Relaxed structures from a DFT study of a Si dangling bond (backed by three C) near the interface of SiO2 on 4H-SiC(11-20)

They can include metastable forms and reference structures, such as a clean host or a free molecule. Learned potentials proposed many of the starting structures, and made any amorphous part.

A reaction's end (C80H4O57Si106, charge -1, net moment 1 μB), relaxed in r2SCAN:
247
Lattice="10.6618 0 0 0 10.0772 0 0.455 0.5969 26.1351" pbc="T T T"
C 8.369 2.034 0.465
Si 5.627 2.85 0.519
Si 2.784 0.175 0.64
C 2.772 2.073 0.64
H 7.242 2.168 0.554
C 6.441 9.56 0.607
Si 8.19 0.17 0.696
Si 4.528 5.239 0.712
C 4.542 7.134 0.663
C 10.056 7.202 0.75
Si 6.347 7.644 0.652
Si 1.008 2.627 0.78
C 0.918 4.525 0.792
C 6.283 4.635 0.8
Si 9.914 5.34 0.795
C 1.074 9.51 0.767
Si 1.173 7.671 0.898
Si 5.443 0.192 2.142
Si 9.036 2.722 2.135
Si 0.125 0.172 2.236
Si 3.665 2.69 2.208
C 7.266 7.108 2.217
Si 9.043 7.757 2.236
C 3.668 9.629 2.204
C 9.025 9.634 2.241
C 0.122 2.054 2.29
C 5.409 2.056 2.264
C 3.655 4.582 2.255
C 9.007 4.613 2.271
Si 1.893 5.17 2.297
Si 7.216 5.209 2.279
Si 3.713 7.737 2.253
C 1.977 7.041 2.381
Si 8.116 0.196 3.746
C 8.119 2.088 3.708
Si 6.33 2.69 3.736
C 6.347 9.625 3.718
Si 2.797 0.182 3.753
C 2.769 2.07 3.776
Si 1.002 2.684 3.81
C 0.998 4.566 3.83
C 6.332 4.58 3.806
Si 4.561 5.21 3.777
Si 9.891 5.208 3.805
C 4.605 7.11 3.779
C 9.909 7.109 3.791
Si 1.029 7.723 3.826
Si 6.373 7.74 3.752
C 1.025 9.611 3.778
Si 0.124 0.173 5.31
Si 5.46 0.178 5.274
C 0.109 2.062 5.34
C 5.461 2.069 5.31
Si 3.68 2.689 5.296
Si 8.998 2.694 5.284
C 3.679 4.58 5.326
C 9.002 4.581 5.336
Si 1.904 5.207 5.339
Si 7.228 5.211 5.323
C 7.244 7.11 5.309
Si 3.695 7.732 5.307
Si 9.014 7.737 5.312
C 3.684 9.62 5.3
C 9.005 9.628 5.301
C 1.916 7.103 5.355
Si 2.793 0.174 6.837
Si 8.119 0.176 6.837
C 2.787 2.068 6.846
C 8.115 2.07 6.842
Si 6.338 2.691 6.846
C 4.578 7.106 6.848
Si 6.352 7.733 6.838
C 6.344 9.621 6.833
Si 1.008 2.69 6.865
C 1.013 4.579 6.879
C 6.344 4.581 6.868
Si 4.57 5.21 6.853
Si 9.899 5.212 6.859
C 9.906 7.109 6.858
Si 1.022 7.731 6.869
C 1.014 9.62 6.858
C 5.451 2.068 8.398
C 10.78 2.07 8.416
Si 3.673 2.69 8.379
Si 9.004 2.693 8.384
C 3.682 4.579 8.399
C 9.012 4.582 8.398
Si 1.907 5.211 8.406
Si 7.237 5.212 8.393
C 1.912 7.107 8.407
C 7.242 7.108 8.384
Si 3.689 7.729 8.377
Si 9.017 7.734 8.387
C 3.678 9.617 8.384
C 9.007 9.623 8.386
Si 5.454 10.251 8.375
Si 10.784 10.253 8.393
C 2.781 2.063 9.915
C 8.113 2.07 9.932
Si 6.336 2.691 9.939
C 6.353 4.58 9.94
Si 4.576 5.208 9.93
Si 9.908 5.213 9.925
C 4.584 7.102 9.908
C 9.915 7.109 9.928
Si 1.025 7.734 9.935
Si 6.359 7.732 9.915
C 1.006 9.626 9.941
C 6.339 9.622 9.924
Si 2.785 10.247 9.921
Si 8.116 10.251 9.92
Si 1.006 2.693 9.955
C 1.021 4.581 9.952
Si 3.661 2.684 11.443
C 7.273 7.109 11.45
Si 3.698 7.717 11.435
C 5.438 2.071 11.49
C 10.766 2.085 11.522
Si 8.995 2.696 11.469
C 3.689 4.567 11.472
C 9.027 4.584 11.465
Si 1.922 5.214 11.484
Si 7.249 5.212 11.468
C 1.922 7.108 11.469
Si 9.043 7.74 11.463
C 3.671 9.607 11.464
C 9 9.627 11.463
Si 5.437 10.256 11.46
Si 10.776 10.262 11.481
C 2.729 2.039 12.927
C 4.643 7.041 12.91
C 8.078 2.053 13.008
Si 6.324 2.693 13.046
C 6.372 4.576 13.029
Si 4.59 5.163 13.013
Si 9.942 5.235 12.979
C 9.947 7.118 13.013
Si 1.067 7.748 13.019
Si 6.378 7.743 12.96
C 0.992 9.624 13.021
C 6.299 9.634 12.997
Si 2.759 10.237 12.998
Si 8.078 10.232 12.995
Si 1.011 2.729 13.071
C 1.074 4.626 13.06
Si 3.852 7.685 14.408
Si 3.56 2.599 14.451
Si 8.968 2.735 14.457
C 9.029 4.616 14.49
Si 7.278 5.305 14.506
C 2.069 7.211 14.542
C 7.255 7.165 14.51
Si 9.014 7.707 14.536
C 3.715 9.526 14.49
C 8.982 9.563 14.478
Si 10.692 10.221 14.523
C 5.349 2.044 14.576
C 10.714 2.041 14.598
C 3.718 4.503 14.602
Si 1.985 5.331 14.609
Si 5.443 10.225 14.589
H 8.49 9.939 15.383
H 2.865 2.086 15.646
O 4.753 7.267 15.746
O 0.953 5.062 15.838
O 3.053 9.483 15.818
O 6.193 9.47 15.847
O 5.465 2.698 15.891
O 6.427 5.012 15.871
Si 10.007 5.319 15.927
O 9.694 6.93 15.864
O 0.554 9.469 15.877
O 8.449 2.344 15.983
O 0.335 2.437 16.006
Si 4.979 4.29 16.004
Si 6.29 7.822 15.984
Si 1.778 8.409 15.972
Si 9.684 2.81 16.961
O 9.594 4.431 17.232
O 4.346 4.623 17.439
O 6.941 7.486 17.436
O 1.658 7.601 17.354
O 9.702 2.074 18.361
Si 7.169 8.128 18.924
Si 4.565 4.286 19
Si 1.743 7.794 18.955
O 8.62 8.867 18.971
O 5.867 9.074 19.134
O 3.323 8.043 19.206
O 4.013 2.819 19.297
O 6.141 4.326 19.333
O 0.642 8.921 19.35
O 3.717 10.438 19.609
O 1.419 6.473 19.841
Si 9.336 2.116 19.936
O 3.772 5.333 19.913
Si 4.419 9.033 19.852
Si 9.845 9.202 20.007
O 7.785 2.465 20.153
O 7.184 7.094 20.156
Si 3.325 1.747 20.263
O 1.733 1.998 20.264
O 9.694 0.654 20.472
Si 6.887 3.708 20.638
O 10.193 3.199 20.763
Si 2.485 5.712 20.813
Si 1.021 2.977 21.34
O 7.748 4.88 21.318
O 1.769 4.407 21.41
O 9.743 8.381 21.381
O 4.616 8.653 21.406
Si 7.176 6.358 21.602
O 5.798 3.27 21.716
O 3.761 1.763 21.809
O 3.026 6.64 22.026
O 5.662 6.37 22.184
Si 4.419 7.39 22.404
Si 5.034 2.233 22.68
O 8.122 7.003 22.736
O 1.071 2.294 22.807
Si 9.013 8.346 22.822
O 5.975 0.967 22.964
O 8.031 9.587 23.111
Si 7.251 0.685 23.921
O 8.177 2.021 23.927
O 4.41 7.951 23.908
O 4.578 2.947 24.023
O 10.136 3.81 24.035
O 10.173 8.241 23.95
Si 0.952 3.144 24.189
O 2.322 3.98 24.396
O 7.646 4.531 24.447
Si 8.75 3.307 24.746
Si 3.791 3.686 25.232
Si 3.958 8.39 25.39
Si 10.32 8.925 25.404
O 6.505 10.484 25.361
O 4.183 5.285 25.5
Si 7.754 5.779 25.52
O 7.455 7.421 25.46
O 0.948 9.95 25.543
O 3.858 10.03 25.485
O 9.126 10.005 25.512
O 0.778 2.435 25.638
O 9.369 5.65 25.696
O 2.471 7.768 25.706
H 1.908 5.504 26.054

A reaction's end (C80H4O57Si106, charge -1, net moment 1 μB), relaxed in r2SCAN:
247
Lattice="10.6618 0 0 0 10.0772 0 0.455 0.5969 26.1351" pbc="T T T"
Si 6.009 2.009 0.495
C 8.058 2.052 0.528
Si 2.814 0.181 0.625
C 2.811 2.096 0.607
C 6.448 9.476 0.628
Si 8.143 0.187 0.706
H 6.223 3.737 0.719
Si 4.546 5.255 0.709
C 4.545 7.128 0.653
C 10.058 7.227 0.747
Si 6.367 7.617 0.657
Si 1.012 2.642 0.792
C 0.931 4.538 0.789
C 6.334 4.834 0.807
Si 9.921 5.358 0.787
C 1.094 9.524 0.758
Si 1.183 7.68 0.892
Si 8.958 2.715 2.113
Si 5.436 0.141 2.155
Si 0.126 0.184 2.224
Si 3.711 2.677 2.197
C 3.693 4.567 2.235
C 7.286 7.129 2.242
Si 9.053 7.78 2.242
C 3.664 9.617 2.199
C 9.023 9.655 2.237
C 5.432 2.007 2.32
C 0.093 2.066 2.271
C 9.017 4.617 2.261
Si 1.915 5.167 2.292
Si 7.258 5.259 2.324
Si 3.72 7.731 2.251
C 1.986 7.037 2.376
Si 2.802 0.181 3.746
C 2.777 2.073 3.75
C 8.123 2.09 3.728
C 6.357 9.616 3.742
Si 8.12 0.199 3.757
Si 0.999 2.685 3.795
Si 6.343 2.689 3.765
C 1.015 4.567 3.822
C 6.354 4.584 3.816
Si 4.585 5.209 3.776
Si 9.907 5.211 3.799
C 4.617 7.11 3.777
C 9.921 7.114 3.791
Si 1.039 7.726 3.824
Si 6.388 7.745 3.77
C 1.028 9.617 3.768
Si 0.132 0.175 5.308
Si 5.467 0.182 5.285
C 0.121 2.065 5.335
C 5.462 2.073 5.327
Si 3.685 2.691 5.289
Si 9.008 2.696 5.287
C 3.689 4.583 5.318
C 9.019 4.584 5.334
Si 1.915 5.21 5.336
Si 7.244 5.215 5.334
C 7.257 7.109 5.322
Si 3.704 7.735 5.305
Si 9.025 7.74 5.317
C 3.69 9.623 5.297
C 9.015 9.63 5.305
C 1.926 7.106 5.353
Si 2.802 0.176 6.836
Si 8.128 0.178 6.84
C 2.794 2.07 6.842
C 8.123 2.072 6.844
C 4.588 7.109 6.847
Si 6.364 7.737 6.845
C 6.352 9.624 6.842
Si 1.016 2.692 6.863
Si 6.345 2.693 6.855
C 1.024 4.581 6.877
C 6.354 4.583 6.873
Si 4.58 5.213 6.851
Si 9.911 5.215 6.859
C 9.917 7.112 6.861
Si 1.032 7.734 6.869
C 1.022 9.623 6.856
C 5.459 2.07 8.405
C 10.788 2.072 8.414
Si 3.682 2.691 8.378
Si 9.012 2.695 8.385
C 3.691 4.581 8.397
C 9.022 4.584 8.398
Si 1.917 5.213 8.405
Si 7.246 5.215 8.397
C 1.921 7.109 8.406
C 7.252 7.11 8.39
Si 3.698 7.732 8.377
Si 9.026 7.736 8.389
C 3.686 9.62 8.385
C 9.016 9.624 8.388
Si 5.463 10.253 8.38
Si 10.792 10.255 8.392
C 2.788 2.064 9.914
C 8.12 2.071 9.933
Si 6.344 2.693 9.943
C 6.361 4.582 9.943
Si 4.585 5.209 9.929
Si 9.917 5.214 9.926
C 4.593 7.103 9.909
C 9.924 7.11 9.93
Si 1.034 7.735 9.935
Si 6.368 7.734 9.919
C 1.014 9.627 9.941
C 6.347 9.623 9.929
Si 2.793 10.248 9.921
Si 8.125 10.253 9.922
Si 1.014 2.695 9.954
C 1.03 4.582 9.951
Si 3.669 2.684 11.442
Si 3.706 7.718 11.435
C 5.446 2.072 11.494
C 10.774 2.086 11.523
Si 9.003 2.696 11.468
C 3.697 4.567 11.471
C 9.036 4.585 11.465
Si 1.93 5.215 11.483
Si 7.258 5.213 11.47
C 1.93 7.109 11.47
C 7.281 7.11 11.453
Si 9.052 7.741 11.465
C 3.679 9.608 11.466
C 9.008 9.627 11.465
Si 5.444 10.256 11.464
Si 10.784 10.263 11.481
C 2.737 2.04 12.927
C 4.651 7.041 12.911
C 8.085 2.053 13.006
Si 6.331 2.693 13.048
C 6.379 4.576 13.031
Si 4.598 5.164 13.013
Si 9.95 5.236 12.978
C 9.954 7.119 13.014
Si 1.074 7.748 13.019
Si 6.386 7.744 12.962
C 1 9.624 13.022
C 6.307 9.634 13.001
Si 2.767 10.237 12.999
Si 8.086 10.232 12.996
Si 1.019 2.729 13.072
C 1.082 4.626 13.06
Si 3.859 7.684 14.408
Si 3.567 2.598 14.451
Si 8.974 2.736 14.453
C 9.037 4.616 14.49
Si 7.286 5.304 14.507
C 2.076 7.21 14.541
C 7.262 7.165 14.512
Si 9.021 7.707 14.538
C 3.722 9.525 14.493
C 8.989 9.562 14.48
Si 10.699 10.221 14.524
C 5.356 2.043 14.579
C 10.719 2.041 14.599
C 3.725 4.502 14.603
Si 1.992 5.33 14.609
Si 5.45 10.225 14.592
H 8.497 9.939 15.385
H 2.87 2.086 15.647
O 4.759 7.265 15.747
O 0.961 5.059 15.839
O 3.06 9.479 15.821
O 5.47 2.696 15.895
O 6.435 5.01 15.873
Si 10.015 5.317 15.926
O 9.701 6.928 15.866
O 0.561 9.468 15.878
O 6.199 9.468 15.851
O 8.447 2.345 15.977
O 0.336 2.433 16.01
Si 4.987 4.288 16.005
Si 6.296 7.82 15.984
Si 1.784 8.407 15.97
Si 9.68 2.808 16.958
O 9.6 4.429 17.232
O 4.357 4.619 17.442
O 6.943 7.481 17.438
O 1.66 7.595 17.351
O 9.676 2.066 18.357
Si 1.741 7.792 18.95
Si 7.172 8.115 18.928
Si 4.551 4.279 19.004
O 8.619 8.86 18.977
O 3.319 8.049 19.201
O 5.87 9.058 19.15
O 3.956 2.829 19.301
O 0.642 8.922 19.342
O 6.12 4.289 19.364
O 3.732 10.444 19.62
O 1.415 6.475 19.841
Si 9.32 2.105 19.932
O 3.77 5.343 19.909
Si 4.417 9.029 19.857
Si 9.848 9.197 20.006
O 7.768 2.436 20.171
O 7.196 7.068 20.15
Si 3.292 1.741 20.266
O 1.697 1.966 20.276
O 9.696 0.649 20.471
O 10.172 3.205 20.745
Si 6.871 3.676 20.667
Si 2.478 5.705 20.807
Si 0.993 2.972 21.333
O 7.732 4.854 21.338
O 1.764 4.39 21.39
O 9.759 8.37 21.378
O 4.598 8.642 21.41
Si 7.179 6.342 21.601
O 3.71 1.775 21.818
O 5.798 3.221 21.755
O 3.021 6.616 22.034
O 5.661 6.361 22.175
Si 4.414 7.374 22.401
Si 4.995 2.191 22.694
O 8.129 6.996 22.729
O 1.002 2.311 22.813
Si 9.013 8.348 22.811
O 5.881 0.889 22.981
O 8.029 9.597 23.055
Si 7.185 0.614 23.909
O 4.411 7.916 23.91
O 8.013 2.012 23.951
O 4.525 2.916 24.037
O 10.157 8.272 23.957
O 9.994 3.719 24.093
Si 0.834 3.13 24.204
O 2.214 4.009 24.368
O 7.578 4.575 24.474
Si 8.58 3.276 24.813
Si 3.651 3.671 25.152
O 6.5 10.229 25.324
O 7.501 7.477 25.425
Si 3.967 8.393 25.383
Si 10.317 8.968 25.407
O 4.309 5.121 25.533
Si 7.795 5.85 25.483
O 0.979 9.95 25.528
O 3.853 10.029 25.459
O 9.165 10.097 25.508
O 0.757 2.442 25.668
O 9.403 5.672 25.663
O 2.485 7.758 25.706
H 1.916 5.526 26.053

A reaction's end (C80H4O57Si106, charge -1, net moment 1 μB), relaxed in r2SCAN:
247
Lattice="10.6618 0 0 0 10.0772 0 0.455 0.5969 26.1351" pbc="T T T"
C 8.103 2.116 0.518
Si 2.803 0.157 0.624
C 2.824 2.081 0.586
C 6.413 9.526 0.606
Si 8.117 0.211 0.712
Si 4.57 5.191 0.723
C 4.547 7.078 0.658
C 10.046 7.225 0.737
Si 6.337 7.631 0.664
C 1.083 9.516 0.747
Si 1.022 2.638 0.776
Si 6.328 2.725 0.772
C 0.932 4.534 0.775
C 6.336 4.597 0.815
Si 9.919 5.355 0.786
Si 1.172 7.672 0.889
Si 9.023 2.732 2.139
Si 5.445 0.144 2.157
Si 0.129 0.174 2.221
Si 3.697 2.671 2.191
C 3.683 4.554 2.239
C 7.267 7.111 2.216
Si 9.042 7.775 2.235
C 3.673 9.618 2.191
C 9.013 9.662 2.224
C 5.462 2.038 2.257
C 0.121 2.057 2.262
C 9.027 4.622 2.265
Si 1.909 5.165 2.29
Si 7.249 5.228 2.309
Si 3.721 7.719 2.255
C 1.978 7.036 2.371
Si 2.799 0.168 3.744
C 2.796 2.061 3.743
C 8.136 2.091 3.719
C 6.354 9.62 3.722
Si 8.124 0.198 3.764
Si 1.014 2.682 3.797
Si 6.353 2.685 3.785
C 1.015 4.563 3.818
C 6.35 4.576 3.811
Si 4.577 5.204 3.784
Si 9.909 5.216 3.807
C 4.606 7.101 3.776
C 9.909 7.116 3.78
Si 1.03 7.725 3.828
Si 6.373 7.739 3.759
C 1.026 9.612 3.758
Si 0.133 0.163 5.309
Si 5.469 0.173 5.288
C 0.13 2.058 5.328
C 5.466 2.064 5.317
Si 3.688 2.685 5.296
Si 9.018 2.696 5.295
C 3.69 4.575 5.317
C 9.018 4.583 5.332
Si 1.915 5.207 5.34
Si 7.241 5.213 5.336
C 1.918 7.1 5.347
C 7.247 7.109 5.308
Si 3.695 7.728 5.31
Si 9.022 7.74 5.318
C 3.689 9.617 5.292
C 9.014 9.627 5.299
Si 2.801 0.171 6.842
Si 8.126 0.173 6.838
C 2.798 2.065 6.837
C 8.128 2.068 6.841
C 4.58 7.104 6.842
Si 6.356 7.734 6.846
C 6.352 9.619 6.832
Si 1.02 2.689 6.866
Si 6.351 2.689 6.858
C 1.026 4.578 6.872
C 6.354 4.579 6.869
Si 4.579 5.211 6.855
Si 9.912 5.213 6.862
C 9.909 7.109 6.855
Si 1.024 7.733 6.865
C 1.022 9.619 6.852
C 5.461 2.064 8.398
C 10.791 2.069 8.41
Si 3.683 2.687 8.38
Si 9.016 2.693 8.387
C 3.691 4.577 8.394
C 9.025 4.581 8.395
Si 1.916 5.211 8.405
Si 7.248 5.213 8.399
C 1.915 7.107 8.4
C 7.247 7.107 8.382
Si 3.694 7.731 8.379
Si 9.02 7.734 8.388
C 3.686 9.616 8.382
C 9.015 9.623 8.386
Si 5.46 10.243 8.378
Si 10.794 10.254 8.396
C 2.79 2.06 9.913
C 8.123 2.069 9.93
Si 6.346 2.69 9.941
C 1.03 4.58 9.949
C 6.364 4.579 9.939
Si 4.587 5.207 9.929
Si 9.917 5.214 9.925
C 4.588 7.1 9.905
C 9.92 7.108 9.924
Si 1.032 7.735 9.934
Si 6.362 7.734 9.912
C 1.015 9.624 9.937
C 6.347 9.622 9.926
Si 2.793 10.242 9.919
Si 8.126 10.251 9.924
Si 1.016 2.692 9.954
Si 3.671 2.683 11.441
C 7.277 7.108 11.446
Si 3.701 7.718 11.431
C 5.447 2.071 11.49
C 10.775 2.083 11.521
Si 9.005 2.694 11.468
C 3.698 4.566 11.468
C 9.036 4.582 11.463
Si 1.931 5.214 11.483
Si 7.258 5.212 11.466
C 1.927 7.107 11.467
Si 9.048 7.742 11.462
C 3.679 9.607 11.467
C 9.008 9.626 11.463
Si 5.444 10.256 11.466
Si 10.783 10.26 11.477
C 2.737 2.039 12.926
C 4.649 7.041 12.907
C 8.085 2.05 13.005
Si 6.331 2.691 13.046
C 6.379 4.574 13.028
Si 4.598 5.165 13.009
Si 9.951 5.234 12.976
C 9.951 7.117 13.011
Si 1.071 7.749 13.014
Si 6.387 7.744 12.957
C 1 9.624 13.02
C 6.31 9.632 13
Si 2.769 10.236 13.001
Si 8.087 10.227 12.995
Si 1.019 2.729 13.071
C 1.083 4.625 13.06
Si 3.568 2.598 14.448
Si 8.973 2.735 14.449
Si 3.857 7.685 14.403
C 9.037 4.615 14.489
Si 7.286 5.303 14.504
C 2.074 7.211 14.54
C 7.261 7.163 14.51
Si 9.02 7.707 14.534
C 3.722 9.527 14.495
C 8.991 9.562 14.482
Si 10.7 10.22 14.522
C 5.356 2.041 14.576
C 10.718 2.04 14.599
C 3.726 4.502 14.6
Si 1.993 5.33 14.605
Si 5.45 10.225 14.587
H 8.5 9.94 15.387
H 2.87 2.091 15.645
O 4.757 7.261 15.744
O 0.962 5.06 15.838
O 3.067 9.474 15.831
O 5.47 2.697 15.895
O 6.436 5.01 15.873
Si 10.016 5.318 15.922
O 9.7 6.929 15.865
O 0.565 9.472 15.88
O 6.197 9.467 15.851
O 8.444 2.347 15.975
O 0.334 2.431 16.013
Si 4.987 4.289 15.996
Si 6.293 7.82 15.976
Si 1.785 8.409 15.966
Si 9.676 2.811 16.952
O 9.601 4.432 17.232
O 4.355 4.62 17.437
O 6.935 7.482 17.438
O 1.657 7.602 17.355
O 9.664 2.071 18.355
Si 7.164 8.119 18.92
Si 4.554 4.275 18.991
Si 1.733 7.787 18.951
O 8.61 8.868 18.979
O 3.312 8.027 19.224
O 5.86 9.059 19.156
O 3.997 2.808 19.29
O 6.122 4.31 19.36
O 0.635 8.915 19.36
O 3.706 10.426 19.623
O 1.401 6.466 19.839
Si 9.31 2.108 19.926
O 3.753 5.314 19.91
Si 4.408 9.02 19.861
Si 9.838 9.202 20.007
O 7.193 7.077 20.15
Si 3.299 1.74 20.249
O 7.758 2.438 20.18
O 1.707 1.989 20.253
O 9.691 0.655 20.473
O 10.165 3.202 20.746
Si 6.871 3.691 20.658
Si 2.467 5.7 20.802
Si 0.99 2.973 21.319
O 7.741 4.861 21.333
O 1.748 4.396 21.407
O 9.731 8.388 21.389
O 4.598 8.645 21.42
Si 7.173 6.346 21.594
O 3.718 1.776 21.806
O 5.79 3.258 21.754
O 3.015 6.614 22.027
O 5.653 6.35 22.163
Si 4.41 7.365 22.394
Si 5 2.207 22.674
O 8.107 7.001 22.736
O 1.014 2.292 22.795
Si 8.992 8.349 22.82
O 5.917 0.929 22.968
O 8.001 9.585 23.113
Si 7.205 0.667 23.916
O 8.089 2.033 23.915
O 4.413 7.888 23.914
O 4.535 2.892 24.044
O 10.047 3.775 24.048
O 10.133 8.273 23.967
Si 0.863 3.131 24.172
O 2.231 4.016 24.336
O 7.596 4.564 24.432
Si 8.648 3.306 24.751
Si 3.642 3.663 25.132
Si 3.962 8.349 25.388
Si 10.301 8.978 25.409
O 6.482 10.476 25.365
O 4.322 5.094 25.528
Si 7.766 5.795 25.51
O 7.443 7.417 25.462
O 0.968 9.951 25.515
O 3.871 9.988 25.477
O 9.146 10.114 25.517
O 0.763 2.452 25.64
H 6.017 2.89 25.738
O 9.377 5.652 25.68
O 2.471 7.741 25.702
H 1.916 5.528 26.042

A reaction's end (C80H4O57Si106, charge -1, net moment 1 μB), relaxed in r2SCAN:
247
Lattice="10.6618 0 0 0 10.0772 0 0.455 0.5969 26.1351" pbc="T T T"
Si 6.156 2.774 0.247
C 8.09 2.132 0.474
Si 2.802 0.171 0.625
C 2.823 2.092 0.59
C 6.411 9.543 0.603
Si 8.112 0.234 0.695
Si 4.571 5.219 0.704
C 4.546 7.102 0.652
C 10.046 7.234 0.738
Si 6.339 7.646 0.662
C 1.081 9.528 0.749
Si 1.018 2.647 0.774
C 0.93 4.542 0.771
C 6.328 4.621 0.774
Si 9.921 5.365 0.781
Si 1.171 7.683 0.888
H 6.415 2.289 1.888
Si 8.991 2.741 2.108
Si 5.439 0.108 2.171
Si 0.121 0.185 2.219
Si 3.703 2.695 2.17
C 3.69 4.569 2.226
C 7.261 7.106 2.214
Si 9.033 7.782 2.231
C 3.664 9.62 2.195
C 9.003 9.674 2.217
C 0.104 2.067 2.256
C 9.018 4.627 2.254
Si 1.909 5.172 2.283
Si 7.234 5.21 2.283
Si 3.718 7.724 2.252
C 5.446 1.997 2.361
C 1.977 7.041 2.368
Si 2.796 0.176 3.744
C 2.806 2.071 3.734
C 8.118 2.095 3.719
C 6.353 9.607 3.735
Si 8.117 0.199 3.763
Si 1.011 2.687 3.787
C 1.012 4.569 3.812
C 6.342 4.574 3.81
Si 4.572 5.208 3.781
Si 9.902 5.219 3.798
C 4.603 7.103 3.776
C 9.905 7.121 3.777
Si 1.026 7.73 3.825
Si 6.373 7.731 3.761
C 1.022 9.619 3.757
Si 6.343 2.692 3.877
Si 0.13 0.165 5.308
Si 5.465 0.167 5.3
C 0.13 2.061 5.324
Si 3.679 2.689 5.304
Si 9.017 2.697 5.292
C 3.685 4.577 5.317
C 9.016 4.584 5.328
Si 1.909 5.211 5.337
Si 7.24 5.215 5.336
C 1.915 7.104 5.345
C 7.246 7.107 5.311
Si 3.691 7.73 5.309
Si 9.02 7.741 5.316
C 3.683 9.62 5.295
C 9.01 9.63 5.299
C 5.452 2.06 5.368
Si 2.796 0.172 6.845
Si 8.124 0.174 6.839
C 2.79 2.066 6.843
C 8.127 2.07 6.843
C 4.578 7.105 6.842
Si 6.354 7.733 6.85
C 6.35 9.617 6.84
Si 1.015 2.691 6.867
Si 6.349 2.691 6.885
C 1.022 4.58 6.871
C 6.351 4.58 6.872
Si 4.576 5.212 6.856
Si 9.909 5.215 6.86
C 9.906 7.11 6.855
Si 1.021 7.735 6.864
C 1.018 9.621 6.853
C 5.458 2.063 8.417
C 10.788 2.07 8.412
Si 3.679 2.689 8.385
Si 9.015 2.694 8.39
C 3.689 4.578 8.396
C 9.023 4.582 8.395
Si 1.913 5.212 8.405
Si 7.246 5.215 8.402
C 1.913 7.108 8.4
C 7.246 7.107 8.385
Si 3.692 7.732 8.38
Si 9.019 7.735 8.389
C 3.683 9.618 8.384
C 9.013 9.624 8.388
Si 5.459 10.242 8.386
Si 10.792 10.255 8.396
C 2.787 2.061 9.917
C 8.121 2.07 9.934
C 1.028 4.581 9.95
C 6.362 4.58 9.942
Si 4.585 5.208 9.93
Si 9.915 5.215 9.925
C 4.586 7.101 9.907
C 9.918 7.109 9.925
Si 1.03 7.735 9.935
Si 6.361 7.734 9.915
C 1.013 9.625 9.938
C 6.345 9.622 9.931
Si 2.791 10.243 9.921
Si 8.124 10.252 9.926
Si 1.014 2.693 9.955
Si 6.344 2.691 9.953
Si 3.669 2.683 11.445
C 7.277 7.109 11.448
Si 3.7 7.718 11.433
C 5.445 2.071 11.499
C 10.774 2.083 11.522
Si 9.004 2.695 11.471
C 3.697 4.566 11.47
C 9.035 4.583 11.465
Si 1.93 5.215 11.484
Si 7.257 5.212 11.469
C 1.926 7.107 11.467
Si 9.048 7.742 11.464
C 3.678 9.607 11.469
C 9.007 9.627 11.466
Si 5.443 10.257 11.47
Si 10.782 10.26 11.479
C 2.736 2.039 12.929
C 4.649 7.041 12.908
C 8.084 2.05 13.008
C 6.379 4.575 13.031
Si 4.597 5.165 13.01
Si 9.95 5.234 12.977
C 9.951 7.117 13.013
Si 1.071 7.749 13.015
Si 6.386 7.744 12.959
C 0.999 9.624 13.021
C 6.309 9.632 13.004
Si 2.768 10.237 13.003
Si 8.086 10.228 12.998
Si 1.018 2.729 13.072
Si 6.33 2.691 13.052
C 1.082 4.626 13.06
Si 3.857 7.685 14.405
Si 3.567 2.598 14.451
Si 8.974 2.735 14.452
C 9.037 4.615 14.491
Si 7.286 5.304 14.505
C 2.074 7.211 14.54
C 7.261 7.163 14.511
Si 9.02 7.707 14.535
C 3.722 9.527 14.497
C 8.99 9.563 14.484
Si 10.7 10.221 14.523
C 5.355 2.042 14.581
C 10.718 2.04 14.6
C 3.725 4.503 14.601
Si 1.992 5.33 14.605
Si 5.449 10.225 14.591
H 8.5 9.94 15.389
H 2.869 2.091 15.648
O 4.757 7.261 15.745
O 0.962 5.06 15.838
O 3.065 9.473 15.831
O 5.467 2.698 15.9
O 6.436 5.01 15.874
Si 10.016 5.319 15.923
O 9.701 6.929 15.866
O 0.564 9.472 15.881
O 6.197 9.467 15.854
O 8.448 2.347 15.979
O 0.337 2.432 16.012
Si 4.986 4.291 15.997
Si 6.294 7.819 15.978
Si 1.784 8.408 15.967
Si 9.682 2.811 16.954
O 9.603 4.432 17.234
O 4.354 4.627 17.436
O 6.939 7.481 17.438
O 1.656 7.599 17.353
O 9.679 2.071 18.357
Si 1.739 7.784 18.949
Si 7.17 8.122 18.919
Si 4.565 4.277 18.989
O 8.617 8.868 18.975
O 5.866 9.064 19.149
O 3.321 8.021 19.215
O 4.018 2.805 19.282
O 6.136 4.319 19.348
O 0.643 8.913 19.36
O 3.702 10.422 19.601
O 1.411 6.463 19.837
Si 4.412 9.021 19.85
Si 9.322 2.108 19.928
O 3.764 5.31 19.914
Si 9.844 9.2 20.005
Si 3.312 1.738 20.237
O 1.722 1.998 20.244
O 7.771 2.447 20.173
O 7.198 7.086 20.154
O 9.697 0.653 20.473
Si 6.88 3.698 20.648
O 10.178 3.199 20.751
Si 2.477 5.701 20.803
Si 1.006 2.974 21.317
O 7.745 4.867 21.332
O 1.757 4.399 21.41
O 9.736 8.382 21.384
O 4.601 8.652 21.41
Si 7.18 6.352 21.596
O 5.793 3.264 21.736
O 3.739 1.759 21.79
O 3.024 6.621 22.023
O 5.662 6.364 22.172
Si 4.414 7.378 22.392
Si 5.013 2.21 22.662
O 8.121 6.994 22.742
O 1.041 2.291 22.792
Si 9.001 8.349 22.82
O 5.942 0.943 22.959
O 8.007 9.581 23.104
Si 7.226 0.674 23.91
O 8.135 2.029 23.886
O 4.41 7.913 23.908
O 4.54 2.907 24.018
O 10.084 3.797 24.026
O 10.144 8.279 23.965
Si 0.898 3.14 24.165
O 2.26 4.018 24.341
O 7.614 4.551 24.449
Si 8.704 3.293 24.735
Si 3.682 3.668 25.14
Si 3.959 8.37 25.383
Si 10.3 8.984 25.408
O 6.489 10.477 25.354
O 4.295 5.142 25.513
Si 7.783 5.832 25.503
O 7.464 7.455 25.451
O 0.962 9.963 25.519
O 3.869 10.009 25.475
O 9.137 10.11 25.512
O 0.772 2.461 25.631
O 9.391 5.672 25.661
O 2.47 7.759 25.699
H 1.916 5.532 26.037
